DFT results

r²SCAN+rVV10 run on Pd7Se4(110) [P21212]/strontium cyanamide (01-12) [R-3m] stack finished: shortest distance across = 2.17 Å, interface dipole = 1.72 eV
r²SCAN with HSE06 band edges run on tungsten disilicide/silicon(111) metal-semiconductor junction, with Ge segregated at the interface (remark: this method failed its lab check) finished: electron barrier = 0.56 eV, hole barrier = 0.56 eV
a dielectric-dependent hybrid + SOC run on β-AlGaO3/β-Al1.25Ga0.75O3 on β-Ga2O3(010) (remark: this method failed a lab check: barrier for holes) finished: hole barrier from the first layer into the second = 0.065 eV
r2SCAN run on crystalline HfMoN2 on amorphous Al2O3 with 4.5 O/nm² between them (remark: a learned potential made the glass) finished: work function of the parted electrode = 5.663 eV
r²SCAN+rVV10 run on silver(001) coating on C49-type zirconium disilicide (111) finished: work of separation = 1.86 J/m², work of adhesion (at most twice the metal's surface energy) = 1.86 J/m², contact angle = 64 degrees, spacing = 1.74 Å
a dielectric-dependent hybrid + SOC run on Na0.5Ag0.5SbO3/SrTiO3 on SrTiO3(001) finished: hole barrier from the first layer into the second = 0.183 eV, computed first layer's gap = 1.577 eV, computed second layer's gap = 3.447 eV
r2SCAN run on amorphous Al2Ti2O7 in contact with gallium nitride (remark: a learned potential made the glass) finished: insulator density = 3.139 g/cm³, insulator's optical permittivity = 3.646
r²SCAN+rVV10 run on silver aluminum sulfide (110) [I-42d]/barium ditelluride (101) [I4/mcm] stack finished: work of separation = 0.62 J/m², shortest distance across = 2.60 Å, interface dipole = 1.20 eV
r²SCAN+rVV10 run on lead sulfide (100) [Fm-3m]/molybdenum diselenide (0001) [P63/mmc] stack finished: work of separation = 0.42 J/m², shortest distance across = 3.56 Å, interface dipole = -0.18 eV
r²SCAN+rVV10 with HSE06 band edges run on calcium stannate (001) [Pnma]/HgCdTe2(100) [P-4m2] [zincblende (110)] finished: valence offset (film less substrate) = -2.60 eV, conduction offset (film less substrate) = 1.17 eV
HSE06 run on Pt/GaAs junction, Pt(001) on GaAs(001), with Be_Ga at the interface, 1.56 x 10^14 cm^-2 (remark: a nearly equal site gives another shift; a lone dopant may differ; an idealized interface; the same calculation in r2SCAN failed its lab check on Si and Ge) finished: electron barrier = 0.77 eV, hole barrier = 0.58 eV
r²SCAN with HSE06 band edges run on VRh3 on CdZnTe2(001) (remark: this method failed its lab check) finished: electron barrier = 0.91 eV, hole barrier = 0.56 eV
r²SCAN+rVV10 with HSE06 band edges run on iron monosilicide (110) [P213]/rubidium trisulfide (100) [Cmc21] finished: valence offset (film less substrate) = 0.27 eV, conduction offset (film less substrate) = -0.67 eV
r²SCAN with HSE06 band edges run on amorphous alumina/Ru3Cr interface (remark: a learned potential made the glass; doubtful) finished: hole barrier = 3.958 eV
r2SCAN run on lead/AlGaSb2(110) metal-semiconductor junction finished: interface energy = 0.49 J/m²
r²SCAN with HSE06 band edges run on cobalt monosilicide/aluminum arsenide (001) metal-semiconductor junction (remark: this method failed a lab check: a barrier's change between two contacts on one III–V crystal; this method failed a lab check: a barrier's change between two nitrides or other such compounds on Si or Ge) finished: electron barrier = 0.97 eV, hole barrier = 1.03 eV